Task: estimate the r²SCAN result for Ga2AuNi2 in P4/mbm, tetragonal.
Answer: unscreened plasma energy of free electrons 4.65 eV, least unscreened plasma energy over polarisations 4.28 eV, lowest plasmon 13.95 eV, sunlight absorbed by an opaque piece 45 %, daylight through a 10 nm film 21 % and width of hyperbolic range 0.00 eV

Q: What does r²SCAN give for TiAl3-type Ga3Hf?
A: The unscreened plasma energy of free electrons is 5.55 eV, the least unscreened plasma energy over polarisations is 5.18 eV, the lowest plasmon is 14.88 eV, the sunlight absorbed by an opaque piece is 43 %, the daylight through a 10 nm film is 12 % and the width of hyperbolic range is 0.00 eV.

Q: What does r²SCAN give for AuRh3Mg4 in R-3m, rhombohedral?
A: The unscreened plasma energy of free electrons is 5.70 eV, the least unscreened plasma energy over polarisations is 5.60 eV, the lowest plasmon is 15.08 eV, the plasmonic quality −ε1/ε2 at 633 nm is 0.50, the sunlight absorbed by an opaque piece is 36 % and the daylight through a 10 nm film is 28 %.

Q: What does r²SCAN give for Ga5Pd3La2 in Ibam, orthorhombic?
A: The unscreened plasma energy of free electrons is 2.80 eV, the least unscreened plasma energy over polarisations is 2.39 eV, the lowest plasmon is 13.21 eV, the plasmonic quality −ε1/ε2 at 633 nm is 0.22, the sunlight absorbed by an opaque piece is 41 % and the daylight through a 10 nm film is 32 %.

Task: estimate the r²SCAN result for GaZn5Ir4 in C2/m, monoclinic.
Answer: unscreened plasma energy of free electrons 4.53 eV, least unscreened plasma energy over polarisations 4.20 eV, lowest plasmon 19.66 eV, plasmonic quality −ε1/ε2 at 633 nm 0.25, sunlight absorbed by an opaque piece 39 % and daylight through a 10 nm film 24 %

Q: What does r²SCAN give for TiHfC in Pmmn, orthorhombic?
A: The unscreened plasma energy of free electrons is 3.38 eV, the least unscreened plasma energy over polarisations is 2.47 eV, the lowest plasmon is 18.71 eV, the sunlight absorbed by an opaque piece is 49 %, the daylight through a 10 nm film is 30 % and the width of hyperbolic range is 0.00 eV.

Task: estimate the r²SCAN result for Ir6CrW in P4/mmm, tetragonal.
Answer: unscreened plasma energy of free electrons 5.90 eV, sunlight absorbed by an opaque piece 34 %, daylight through a 10 nm film 9 %, width of hyperbolic range 0.00 eV and mean interband ε2 from 800 to 2500 nm 48

Q: What does r2SCAN+rVV10 give for Bi7Pd2Ba3 in Cmmm, orthorhombic?
A: The unscreened plasma energy of free electrons is 3.62 eV, the least unscreened plasma energy over polarisations is 1.74 eV, the lowest plasmon is 10.45 eV, the plasmonic quality −ε1/ε2 at 633 nm is 0.23, the sunlight absorbed by an opaque piece is 40 % and the daylight through a 10 nm film is 28 %.

Task: estimate the r²SCAN result for Sn2In4Sr3 in C2/m, monoclinic.
Answer: unscreened plasma energy of free electrons 1.75 eV, least unscreened plasma energy over polarisations 1.44 eV, lowest plasmon 11.18 eV, sunlight absorbed by an opaque piece 45 %, daylight through a 10 nm film 15 % and width of hyperbolic range 0.00 eV

Task: estimate the r²SCAN result for CaPtAg in Imma.
Answer: unscreened plasma energy of free electrons 4.35 eV, least unscreened plasma energy over polarisations 4.24 eV, lowest plasmon 9.04 eV, plasmonic quality −ε1/ε2 at 633 nm 0.52, sunlight absorbed by an opaque piece 39 % and daylight through a 10 nm film 35 %

Task: estimate the r²SCAN result for CrTi2 in I4/mmm, tetragonal.
Answer: unscreened plasma energy of free electrons 2.95 eV, lowest plasmon 8.66 eV, sunlight absorbed by an opaque piece 45 %, daylight through a 10 nm film 21 % and mean interband ε2 from 800 to 2500 nm 32

Task: estimate the r²SCAN result for BaIr2In8 in C2/m.
Answer: unscreened plasma energy of free electrons 2.63 eV, least unscreened plasma energy over polarisations 2.32 eV, lowest plasmon 11.44 eV, plasmonic quality −ε1/ε2 at 633 nm 0.00, sunlight absorbed by an opaque piece 43 % and daylight through a 10 nm film 21 %

Task: estimate the r²SCAN result for RhPd2Sb in P4/mmm, tetragonal.
Answer: unscreened plasma energy of free electrons 2.56 eV, least unscreened plasma energy over polarisations 2.39 eV, lowest plasmon 14.31 eV, sunlight absorbed by an opaque piece 38 %, daylight through a 10 nm film 14 % and width of hyperbolic range 0.00 eV

Task: estimate the r²SCAN result for AuHf3C in Cmcm, orthorhombic.
Answer: unscreened plasma energy of free electrons 3.08 eV, least unscreened plasma energy over polarisations 2.09 eV, lowest plasmon 16.10 eV, plasmonic quality −ε1/ε2 at 633 nm 0.08, sunlight absorbed by an opaque piece 47 % and daylight through a 10 nm film 31 %

Q: What does r²SCAN give for Sn2In3PdCa3 in P-62m, hexagonal?
A: The unscreened plasma energy of free electrons is 3.33 eV, the lowest plasmon is 11.97 eV, the plasmonic quality −ε1/ε2 at 633 nm is 0.19, the sunlight absorbed by an opaque piece is 42 %, the daylight through a 10 nm film is 22 % and the width of hyperbolic range is 0.00 eV.

Q: What does r²SCAN give for TiHfAs in P4/nmm, tetragonal?
A: The unscreened plasma energy of free electrons is 3.90 eV, the least unscreened plasma energy over polarisations is 2.55 eV, the lowest plasmon is 19.57 eV, the sunlight absorbed by an opaque piece is 45 %, the daylight through a 10 nm film is 26 % and the width of hyperbolic range is 0.00 eV.

Task: estimate the r2SCAN+rVV10 result for PdCsSe in C2/m, monoclinic.
Answer: unscreened plasma energy of free electrons 2.91 eV, least unscreened plasma energy over polarisations 0.18 eV, lowest plasmon 2.25 eV, width of clear window above plasmon 0.66 eV, sunlight absorbed by an opaque piece 69 % and daylight through a 10 nm film 83 %

Q: What does r²SCAN give for AuPd3Yb2Si4 in P-4m2, tetragonal?
A: The unscreened plasma energy of free electrons is 4.23 eV, the least unscreened plasma energy over polarisations is 4.11 eV, the lowest plasmon is 16.02 eV, the plasmonic quality −ε1/ε2 at 633 nm is 0.58, the sunlight absorbed by an opaque piece is 38 % and the daylight through a 10 nm film is 42 %.

Q: What does r²SCAN give for Al5Ag5Ca2 in Amm2, orthorhombic?
A: The unscreened plasma energy of free electrons is 3.36 eV, the least unscreened plasma energy over polarisations is 3.23 eV, the lowest plasmon is 11.26 eV, the plasmonic quality −ε1/ε2 at 633 nm is 0.11, the sunlight absorbed by an opaque piece is 39 % and the daylight through a 10 nm film is 19 %.

Q: What does r²SCAN give for In2Pt2Sr in P21/m, monoclinic?
A: The unscreened plasma energy of free electrons is 4.60 eV, the least unscreened plasma energy over polarisations is 3.28 eV, the lowest plasmon is 10.87 eV, the plasmonic quality −ε1/ε2 at 633 nm is 0.68, the sunlight absorbed by an opaque piece is 34 % and the daylight through a 10 nm film is 32 %.

Q: What does r²SCAN give for Ga4InAg3La2 in P-4m2, tetragonal?
A: The unscreened plasma energy of free electrons is 4.58 eV, the least unscreened plasma energy over polarisations is 3.53 eV, the lowest plasmon is 12.47 eV, the plasmonic quality −ε1/ε2 at 633 nm is 0.20, the sunlight absorbed by an opaque piece is 40 % and the daylight through a 10 nm film is 27 %.

Q: What does r²SCAN give for Zn4Zr3Mg in I4/mmm, tetragonal?
A: The unscreened plasma energy of free electrons is 2.87 eV, the least unscreened plasma energy over polarisations is 2.43 eV, the lowest plasmon is 14.91 eV, the sunlight absorbed by an opaque piece is 44 %, the daylight through a 10 nm film is 21 % and the width of hyperbolic range is 0.00 eV.

Task: estimate the r²SCAN result for La3OS2 in P-3m1, trigonal.
Answer: unscreened plasma energy of free electrons 4.27 eV, least unscreened plasma energy over polarisations 3.71 eV, lowest plasmon 12.23 eV, plasmonic quality −ε1/ε2 at 633 nm 1.8, sunlight absorbed by an opaque piece 38 % and daylight through a 10 nm film 78 %

Q: What does r²SCAN give for Zn5CuCa2 in Cmcm, orthorhombic?
A: The unscreened plasma energy of free electrons is 4.54 eV, the least unscreened plasma energy over polarisations is 3.73 eV, the lowest plasmon is 10.99 eV, the plasmonic quality −ε1/ε2 at 633 nm is 1.3, the sunlight absorbed by an opaque piece is 24 % and the daylight through a 10 nm film is 30 %.